DFT results

1. C2N3Zr5(110) surface (I4/mmm), 6.9 Å thick: GGA-PBEsol surface energy 1.66 J m-2
2. BaLiP(11-20) surface (P-6m2), 17.5 Å thick: WC surface energy 0.86 J m-2
3. InAl2Sb3 (Cc), (010) surface, 6.7 Å film: r2SCAN+D3(BJ) surface energy 0.70 J m-2
4. BiBrSr4Te2(100) surface (I4/mmm), 6.6 Å thick: GGA-PBEsol surface energy 0.32 J m-2
5. AuBaGe2(001) surface (Cmcm), 6.7 Å thick: r²SCAN surface energy 0.81 J m-2
6. TiW3(010) surface (Immm), 8.9 Å thick: r²SCAN surface energy 3.10 J m-2
7. Al4Ge2La2Ni(101) surface (I4/mmm), 12.4 Å thick: PET-OMat-S (machine-learned potential) surface energy 1.02 J m-2
8. GaMn2Zn(110) surface (Fm-3m), 4.1 Å thick: PET-OMat-S (machine-learned potential) surface energy 1.27 J m-2
9. AsCdK(100) surface (P4/nmm), 9.0 Å thick: r²SCAN surface energy 0.45 J m-2
10. CaNiSi2 (P63/mmc), (11-20) surface, 9.6 Å film: rMS-RPBEl (remark: doubtful: it includes the strain energy of another functional's geometry) surface energy 1.03 J m-2
11. Ta5WC6 (C2/m), (100) surface, 14.1 Å film: HSE (remark: doubtful: it includes the strain energy of another functional's geometry) surface energy 3.29 J m-2
12. Ag2Al3(10-11) surface (R-3m), 7.6 Å thick: LDA (remark: doubtful: it includes the strain energy of another functional's geometry) surface energy 1.25 J m-2
13. HgC4N2H4Br2(100) surface (C2/m), 6.0 Å thick: SevenNet-0 (machine-learned potential) surface energy 0.04 J m-2
14. Al6Sc2Y(10-10) surface (P6/mmm), 20.1 Å thick: LDA (remark: doubtful: it includes the strain energy of another functional's geometry) surface energy 1.48 J m-2
15. BiCuO3(001) surface (P2_1/c), 16.7 Å thick: MACE-MPA-0 (machine-learned potential) surface energy 0.29 J m-2
16. Sc4HfN4 (R-3m), (10-11) surface, 11.0 Å film: MACE-MPA-0 (machine-learned potential) surface energy 2.06 J m-2